Computed values

We ran TPSS on Ag2SnSSe2 in Cmc21 (remark: doubtful: it includes the strain energy of another functional's geometry) and found that its ΔHf is -0.18 eV/atom. When rhombohedral Ga₄AlN₄Sb in R3m is calculated with PET-OMAD-S (machine-learned potential), the ΔHf is -0.52 eV/atom. When MgPd2Al in Fm-3m is calculated with MS2, the ΔHf is -0.82 eV/atom. We ran rVV10 on rhombohedral Y₂VIr₃ in R3̄m (remark: doubtful: it includes the strain energy of another functional's geometry) and found that its ΔHf is -0.81 eV/atom. When Cs2RbKH4 in Cmmm is calculated with DFT-PBEsol, the ΔHf is -0.18 eV/atom. When monoclinic Sn₆Si₅Ge in Cm is calculated with r2SCAN+D3(BJ), the ΔHf is 0.10 eV/atom. When orthorhombic V₂BC in Amm2 is calculated with PET-MAD-S 1.6 (machine-learned potential), the ΔHf is -0.65 eV/atom. When trigonal Nb₄CP₂N in P3̄m1 is calculated with hybrid DFT (HSE06) (remark: doubtful: it includes the strain energy of another functional's geometry), the ΔHf is -0.96 eV/atom. When YLu3Co4C4 in I-42m is calculated with DFT (r2SCAN), the ΔHf is -0.42 eV/atom. When AgIn2NiBiSb in C2 is calculated with DFT (LDA) (remark: doubtful: it includes the strain energy of another functional's geometry), the ΔHf is 0.05 eV/atom. When tetragonal Ca₂AgInTe₄ in I4̄2m is calculated with PET-MAD-S 1.6+D3(BJ) (machine-learned potential), the ΔHf is -0.94 eV/atom. When trigonal TiMo₂S₄Se₂ in P3̄m1 is calculated with PET-OMat-S (machine-learned potential) (remark: doubtful: it includes the strain energy of another functional's geometry), the ΔHf is -0.76 eV/atom. We ran hybrid DFT (HSE06) on Nb7MoC4 in P3m1 and found that its ΔHf is -0.60 eV/atom. When tetragonal ordered Au₂AgZn₀.₅Cd₀.₅ in I4/mmm is calculated with TM, the ΔHf is -0.11 eV/atom. When KGaGeSe4 in I-4 is calculated with hybrid DFT (HSE06), the ΔHf is -0.74 eV/atom. When tetragonal ordered GaP₀.₂₅As₀.₂₅Sb₀.₅ in I4̄ is calculated with BEEF-vdW, the ΔHf is -0.25 eV/atom.